Computed values

Compound & Symmetry & Case & Method & Remark & Result \\
\hline
pyrochlore Lu$_2$Ti$_2$O$_7$ & - & +1% biaxial strain in the (001) plane, other dimensions held & PET-OMat-S (machine-learned potential) & - & E(ε) − E(0) 3.255 meV per atom; mean in-plane stress σ$_∥$ (positive = tensile) 4.444 GPa \\
rock-salt BaO & Fm-3m & +0.8% uniaxial strain along [001] & r2SCAN & - & E(ε) − E(0) 0.441 meV per atom; uniaxial stress (+ tensile, − compressive) 0.813 GPa \\
KAgF2 & P63/mmc & -1.5% biaxial strain in the (11-20) plane & PBEsol & - & E(ε) − E(0) 1.353 meV per atom; mean in-plane stress σ$_∥$ (positive = tensile) -0.892 GPa \\
In$_5$AlAs$_2$Sb$_4$ & No. 156 & +1% biaxial strain in the (0001) plane & SCAN+rVV10 & - & E(ε) − E(0) 1.828 meV per atom; mean in-plane stress σ$_∥$ (positive = tensile) 1.080 GPa \\
SrAg$_2$Ga & No. 166 & -1.6% uniaxial strain along [1-100] & SevenNet-0 (machine-learned potential) & - & E(ε) − E(0) 1.079 meV per atom; uniaxial stress (+ tensile, − compressive) -0.866 GPa \\
TiTa$_2$Nb$_3$ & No. 123 & +1.5% uniaxial strain along [110] & CHGNet 0.3.0 (machine-learned potential) & - & E(ε) − E(0) 0.579 meV per atom; uniaxial stress (+ tensile, − compressive) 0.677 GPa \\
Ti2Rh & I4/mmm & -0.5% biaxial strain in the (100) plane & PET-MAD-S 1.6 (machine-learned potential) & - & E(ε) − E(0) 0.347 meV per atom; mean in-plane stress σ$_∥$ (positive = tensile) -0.873 GPa \\
FeSeS & No. 31 & +2.25% shear strain between [010] and [001] & revTPSS & - & E(ε) − E(0) 3.122 meV per atom; stress in shear 3.010 GPa \\
ordered Ge$_{0.75}$Si$_{0.25}$ & No. 115 & -1.5% uniaxial strain along [001] & Tersoff (force field) & - & E(ε) − E(0) 1.727 meV per atom; uniaxial stress (+ tensile, − compressive) -1.671 GPa \\
wurtzite GaN & P63mc & +1.2% uniaxial strain along [1-100] & GFN1-xTB (tight binding) & - & E(ε) − E(0) 0.850 meV per atom; uniaxial stress (+ tensile, − compressive) 1.746 GPa \\
Rb$_2$KTeH & No. 123 & +1% uniaxial strain along [100] & SG4 & - & E(ε) − E(0) 0.288 meV per atom; uniaxial stress (+ tensile, − compressive) 0.309 GPa \\
YScAlN$_3$ & No. 156 & -0.8% uniaxial strain along [1-100] & r2SCAN & - & E(ε) − E(0) 0.698 meV per atom; uniaxial stress (+ tensile, − compressive) -2.314 GPa \\
2H-GaAs & - & +3% biaxial strain in the (11-20) plane, other dimensions held & PET-OMAD-S+D3(BJ) (machine-learned potential) & - & E(ε) − E(0) 19.59 meV per atom; mean in-plane stress σ$_∥$ (positive = tensile) 4.441 GPa \\
CsCo$_2$P$_2$ & No. 139 & -0.8% uniaxial strain along [001] & PET-OMat-S (machine-learned potential) & - & E(ε) − E(0) 0.215 meV per atom; uniaxial stress (+ tensile, − compressive) -0.441 GPa \\
Au & - & +3% uniaxial strain along [110], other dimensions held & AM05 & doubtful & E(ε) − E(0) 8.946 meV per atom \\
ZnInAsSe & No. 160 & +1% biaxial strain in the (0001) plane & PBEsol & - & E(ε) − E(0) 1.453 meV per atom; mean in-plane stress σ$_∥$ (positive = tensile) 1.130 GPa \\